First-principles data

## amorphous HfO2 with 6.7 OH per nm², reaction [C4H9S]* + Hf(OtBu)4 → OtBu* + [C4H9S]Hf(OtBu)3 (Hf(OtBu)4 = tetrakis(tert-butoxo)hafnium) at a full inhibitor layer of butanethiol (bound by BuSH + OH* → C4H9S* + H2O; 3.3 per nm²), 1.19 nm² cell, gas at 10 Pa
transition-state theory on HSE06-D3(BJ)//r2SCAN+rVV10 results
remark: not checked against measurements; crowded by its periodic images; from a constrained structure, not a true saddle; one patch of a glass that a learned potential made; the separated products may be too high; with estimated vibrations
log10 of the net rate per site in s⁻¹, ignoring competing reactions (150 °C): -20.1
log10 of the net rate per site in s⁻¹, ignoring competing reactions (250 °C): -17.7
log10 of the net rate per site in s⁻¹, ignoring competing reactions (350 °C): -16.0

## clean Mo(110) surface, reaction Mo(NtBu)2(NMe2)2 → Mo(NtBu)(NMe2)2* + NtBu* (Mo(NtBu)2(NMe2)2 = bis(tert-butylimido)bis(dimethylamido)molybdenum) at a full inhibitor layer of acetic acid (bound by AcOH → C2H3O* + O* + ½ H2; 3.9 per nm²), less one molecule per cell,, in-plane cell area 1.54 nm², pressure of the gas 10 Pa
transition-state theory on rev-vdW-DF2//r2SCAN+rVV10 results
remark: not checked against measurements; from a constrained structure, not a true saddle; the inhibitors move aside, over an unknown barrier; with estimated vibrations
log10 of the net rate per site in s⁻¹, ignoring competing reactions (150 °C): -15.5
log10 of the net rate per site in s⁻¹, ignoring competing reactions (250 °C): -13.8
log10 of the net rate per site in s⁻¹, ignoring competing reactions (350 °C): -12.6

## amorphous Al2O3 with 7.2 OH per nm², carrying the product of MoCl5 → MoCl4* + Cl* (with one of the surface's O pulled off it and onto the Mo in the product's settled form, so that the unit has no bond to the surface), reaction MoOCl4* + H2 → MoHCl4(OH)*, 1.11 nm² cell, gas at 10 Pa
transition-state theory on r2SCAN+rVV10 results
remark: not checked against measurements; one patch of a glass that a learned potential made; the precursor's own reaction is doubtful; the product can fall back, so it assumes a further step that takes 1 s; the slab has a lower form; with estimated vibrations
log10 of the net rate per site in s⁻¹, ignoring competing reactions (150 °C): -23.1
log10 of the net rate per site in s⁻¹, ignoring competing reactions (250 °C): -20.9
log10 of the net rate per site in s⁻¹, ignoring competing reactions (350 °C): -19.4
log10 of the net rate per site in s⁻¹, ignoring competing reactions (450 °C): -18.3

## β-Si3N4(0001) with 6.0 OH/nm² and 6.0 NH/nm², reaction O-H* + butanal → O-(butanal·H)*, in-plane cell area 1.50 nm², pressure of the gas 10 Pa
transition-state theory on optB88-vdW//r2SCAN+rVV10 results
remark: r2SCAN+rVV10 missed its lab check on sticking probabilities; an unconfirmed saddle; the product can fall back, so it assumes a further step that takes 1 s; the slab has a lower form; with estimated vibrations
log10 of the net rate per site in s⁻¹, ignoring competing reactions (150 °C): -5.9
log10 of the net rate per site in s⁻¹, ignoring competing reactions (250 °C): -7.6
log10 of the net rate per site in s⁻¹, ignoring competing reactions (350 °C): -8.7
log10 of the net rate per site in s⁻¹, ignoring competing reactions (450 °C): -9.5

## clean Cu(111) surface, reaction HfI4 → HfI3* + I*, in-plane cell area 0.88 nm², pressure of the gas 10 Pa
transition-state theory on rev-vdW-DF2//r2SCAN+rVV10 results
remark: this method missed its lab check on sticking probabilities; the product can fall back, so it assumes a further step that takes 1 s
log10 of the net rate per site in s⁻¹, ignoring competing reactions (150 °C): 0.0
log10 of the net rate per site in s⁻¹, ignoring competing reactions (250 °C): 0.1
log10 of the net rate per site in s⁻¹, ignoring competing reactions (350 °C): 0.1
log10 of the net rate per site in s⁻¹, ignoring competing reactions (450 °C): 0.0

## model native oxide of Cu: Cu2O(100), bridging OH coverage 5.6 per nm², reaction [C5H7O2]* + Ru(EtCp)2 → EtCp* + [C5H7O2]Ru(EtCp)* (Ru(EtCp)2 = bis(ethylcyclopentadienyl)ruthenium) at a full inhibitor layer of acetylacetone (enol) (bound by Hacac + OH* → C5H7O2* + H2O; 2.8 per nm²), in-plane cell area 1.43 nm², pressure of the gas 10 Pa
transition-state theory on rev-vdW-DF2//r2SCAN+rVV10 results
remark: not checked against measurements; from a constrained structure, not a true saddle; the constraint may raise the top; the product can fall back, so it assumes a further step that takes 1 s; with estimated vibrations
log10 of the net rate per site in s⁻¹, ignoring competing reactions (150 °C): -35.8
log10 of the net rate per site in s⁻¹, ignoring competing reactions (250 °C): -31.5
log10 of the net rate per site in s⁻¹, ignoring competing reactions (350 °C): -28.6

## clean Ru(0001) surface, reaction [C2H3O2]* + MoCl5 → Cl* + [C2H3O2]MoCl4* at a full inhibitor layer of acetic acid (bound by AcOH → C2H3O2* + ½ H2; 7.6 per nm²), in-plane cell area 1.57 nm², pressure of the gas 10 Pa
transition-state theory on optB88-vdW//r2SCAN+rVV10 results
remark: not checked against measurements; each molecule is taken to wait as the bound ion; the adsorbed precursor is ionized, so this holds only at about one per cell; the product can fall back, so it assumes a further step that takes 1 s; with estimated vibrations
log10 of the net rate per site in s⁻¹, ignoring competing reactions (250 °C): -16.5
log10 of the net rate per site in s⁻¹, ignoring competing reactions (400 °C): -15.2
log10 of the net rate per site in s⁻¹, ignoring competing reactions (550 °C): -15.0

## amorphous Ta2O5 with 4.7 OH per nm², reaction OH* + EtOH → OEt* + H2O (EtOH = ethanol), 1.27 nm² cell, gas at 10 Pa
transition-state theory on r2SCAN+rVV10 results
remark: this method missed its lab check on sticking probabilities; one patch of a glass that a learned potential made; the slab has a lower form
log10 of the net rate per site in s⁻¹, ignoring competing reactions (150 °C): 4.4
log10 of the net rate per site in s⁻¹, ignoring competing reactions (250 °C): 4.1
log10 of the net rate per site in s⁻¹, ignoring competing reactions (350 °C): 3.5
log10 of the net rate per site in s⁻¹, ignoring competing reactions (450 °C): 3.1

## clean W(110) surface, reaction [C4H10O3P]H* + MoO2Cl2 → [C4H10O3P]MoOCl2(OH)* at a full inhibitor layer of butylphosphonic acid (bound by BuPO3H2 → PC4H10O3* + ½ H2; 5.4 per nm²), in-plane cell area 1.48 nm², pressure of the gas 10 Pa
transition-state theory on r2SCAN+rVV10 results
remark: not checked against measurements; the adsorbed precursor is ionized, so this holds only at about one per cell; the product can fall back, so it assumes a further step that takes 1 s; with estimated vibrations
log10 of the net rate per site in s⁻¹, ignoring competing reactions (250 °C): -7.6
log10 of the net rate per site in s⁻¹, ignoring competing reactions (400 °C): -9.1
log10 of the net rate per site in s⁻¹, ignoring competing reactions (550 °C): -10.0

## clean TiN(100), reaction Ru(dmbd)(CO)3 → Ru(dmbd)(CO)2* + CO* (Ru(dmbd)(CO)3 = tricarbonyl(2,3-dimethylbutadiene)ruthenium) at a full inhibitor layer of butanethiol (bound by BuSH → C4H9S* + ½ H2; 5.6 per nm²), less one molecule per cell,, in-plane cell area 1.78 nm², pressure of the gas 10 Pa
transition-state theory on r2SCAN+rVV10 results
remark: not checked against measurements; a spectator ligand has slipped on or left its metal; from a constrained structure, not a true saddle; its electronic state is in doubt; other bonds change too; the inhibitors move aside, over an unknown barrier; the product can fall back, so it assumes a further step that takes 1 s; the reference layer relaxed to a lower form; with estimated vibrations
log10 of the net rate per site in s⁻¹, ignoring competing reactions (150 °C): -39.9
log10 of the net rate per site in s⁻¹, ignoring competing reactions (250 °C): -35.4
log10 of the net rate per site in s⁻¹, ignoring competing reactions (350 °C): -32.3

## amorphous SiO2 with 4.1 OH per 100 Å² of surface, reaction O-[C4H12NSi]* + Hf(MeCp)2Me(OMe) → O-Hf(MeCp)2(OMe)* + [C4H12NSi]Me (Hf(MeCp)2Me(OMe) = methoxo(methyl)bis(methylcyclopentadienyl)hafnium) at a full inhibitor layer of bis(dimethylamino)dimethylsilane (bound by SiMe2(NMe2)2 + H* → SiC4H12N* + C2H7N; 2.1 per nm²), less one molecule per cell,, in-plane cell area 1.45 nm², pressure of the gas 10 Pa
transition-state theory on r2SCAN+rVV10 results
remark: not checked against measurements; a higher saddle may lie on the way; from a constrained structure, not a true saddle; one patch of a glass that a learned potential made; the reference layer relaxed to a lower form; the slab has a lower form; with estimated vibrations
log10 of the net rate per site in s⁻¹, ignoring competing reactions (150 °C): -29.0
log10 of the net rate per site in s⁻¹, ignoring competing reactions (250 °C): -24.2
log10 of the net rate per site in s⁻¹, ignoring competing reactions (350 °C): -20.9

## OH-terminated a-WO3 (4.1 OH/nm²) as a model for tungsten native oxide, reaction O-H* + MoO2Cl2 → O-MoO2Cl* + HCl, in-plane cell area 1.46 nm², pressure of the gas 10 Pa
transition-state theory on ωB97M-V//r2SCAN+rVV10 results
remark: r2SCAN+rVV10 missed its lab check on sticking probabilities; a lower path may exist; one patch of a glass that a learned potential made; other bonds change too
log10 of the net rate per site in s⁻¹, ignoring competing reactions (150 °C): 1.7
log10 of the net rate per site in s⁻¹, ignoring competing reactions (250 °C): 1.2
log10 of the net rate per site in s⁻¹, ignoring competing reactions (350 °C): 0.8
log10 of the net rate per site in s⁻¹, ignoring competing reactions (450 °C): 0.6

## amorphous TiO2 with 4.1 OH per nm², reaction O-H* + Mo(MeCp)(CO)2(NO) → O-Mo(CO)2(NO)* + MeCpH (Mo(MeCp)(CO)2(NO) = dicarbonyl(methylcyclopentadienyl)(nitrosyl)molybdenum), 1.46 nm² cell, gas at 10 Pa
transition-state theory on optB88-vdW//r2SCAN+rVV10 results
remark: r2SCAN+rVV10 missed its lab check on sticking probabilities; one patch of a glass that a learned potential made
log10 of the net rate per site in s⁻¹, ignoring competing reactions (150 °C): -2.1
log10 of the net rate per site in s⁻¹, ignoring competing reactions (250 °C): -1.2
log10 of the net rate per site in s⁻¹, ignoring competing reactions (350 °C): -0.7
log10 of the net rate per site in s⁻¹, ignoring competing reactions (450 °C): -0.6

## clean Co(0001) surface, reaction Ru(tmm)(CO)3 → C7H5O3Ru* + H* (by C-H scission; Ru(tmm)(CO)3 = tricarbonyl(trimethylenemethane)ruthenium) at a full inhibitor layer of ethanol (bound by EtOH → C2H5O* + ½ H2; 5.4 per nm²), in-plane cell area 1.47 nm², pressure of the gas 10 Pa
transition-state theory on optB88-vdW//r2SCAN+rVV10 results
remark: not checked against measurements; an unconfirmed saddle; assumes that the H is carried off; the inhibitors move aside, over an unknown barrier; with estimated vibrations
log10 of the net rate per site in s⁻¹, ignoring competing reactions (150 °C): -14.4
log10 of the net rate per site in s⁻¹, ignoring competing reactions (250 °C): -12.0
log10 of the net rate per site in s⁻¹, ignoring competing reactions (350 °C): -10.3

## bare Pt(111), reaction MoCl5 → MoCl4* + Cl* at a full inhibitor layer of 3-hexyne (bound by hexyne → C6H9* + ½ H2; 3.0 per nm²), less one molecule per cell,, 1.67 nm² cell, gas at 10 Pa
transition-state theory on rev-vdW-DF2//r2SCAN+rVV10 results
remark: not checked against measurements; an unconfirmed saddle; the product can fall back, so it assumes a further step that takes 1 s; with estimated vibrations
log10 of the net rate per site in s⁻¹, ignoring competing reactions (250 °C): -3.5
log10 of the net rate per site in s⁻¹, ignoring competing reactions (400 °C): -5.6
log10 of the net rate per site in s⁻¹, ignoring competing reactions (550 °C): -7.0

## bare Si(100), with buckled dimers (p(2×2)), reaction SiH4 → SiH3* + H*, 1.18 nm² cell, gas at 10 Pa
transition-state theory on r2SCAN+rVV10 results
remark: this method missed its lab check on sticking probabilities; a lower path may exist
log10 of the net rate per site in s⁻¹, ignoring competing reactions (150 °C): 3.4
log10 of the net rate per site in s⁻¹, ignoring competing reactions (250 °C): 3.1
log10 of the net rate per site in s⁻¹, ignoring competing reactions (350 °C): 2.9
log10 of the net rate per site in s⁻¹, ignoring competing reactions (450 °C): 2.7

## wz-CoO(0001) with 5.7 bridging OH nm⁻², as a model of the native oxide on cobalt, reaction BuSH → SBu* + H* (by S-H scission; BuSH = butanethiol), in-plane cell area 1.40 nm², pressure of the gas 10 Pa
transition-state theory on r2SCAN+rVV10 results
remark: this method missed its lab check on sticking probabilities; a lower path may exist; an unconfirmed saddle; includes a rearrangement of the surface; the product can fall back, so it assumes a further step that takes 1 s; with estimated vibrations
log10 of the net rate per site in s⁻¹, ignoring competing reactions (150 °C): 4.4
log10 of the net rate per site in s⁻¹, ignoring competing reactions (250 °C): 1.6
log10 of the net rate per site in s⁻¹, ignoring competing reactions (350 °C): -0.9
log10 of the net rate per site in s⁻¹, ignoring competing reactions (450 °C): -2.7

## Mo native oxide, modeled as a-MoO3 with 4.1 OH/nm², reaction O-H* + HfCl4 → O-HfCl3* + HCl at a full inhibitor layer of (dimethylamino)trimethylsilane (bound by SiMe3(NMe2) + H* → SiC3H9* + C2H7N; 2.7 per nm²), less one molecule per cell,, in-plane cell area 1.46 nm², pressure of the gas 10 Pa
transition-state theory on ωB97M-V//r2SCAN+rVV10 results
remark: not checked against measurements; a surface atom is drawn up, over an unknown barrier; an unconfirmed saddle; one patch of a glass that a learned potential made; with estimated vibrations
log10 of the net rate per site in s⁻¹, ignoring competing reactions (150 °C): 3.6
log10 of the net rate per site in s⁻¹, ignoring competing reactions (250 °C): 3.8
log10 of the net rate per site in s⁻¹, ignoring competing reactions (350 °C): 3.4

## clean TiSi2(001) with the C54 structure, reaction Hf(NMe2)4 → C8H23HfN4* + H* (by C-H scission; Hf(NMe2)4 = tetrakis(dimethylamido)hafnium) at a full inhibitor layer of acetylacetone (enol) (bound by Hacac → C5H7O2* + H*; 2.6 per nm²), in-plane cell area 1.57 nm², pressure of the gas 10 Pa
transition-state theory on r2SCAN+rVV10 results
remark: not checked against measurements; other bonds change too; the slab has a lower form; with estimated vibrations
log10 of the net rate per site in s⁻¹, ignoring competing reactions (150 °C): -21.1
log10 of the net rate per site in s⁻¹, ignoring competing reactions (250 °C): -18.4
log10 of the net rate per site in s⁻¹, ignoring competing reactions (350 °C): -16.6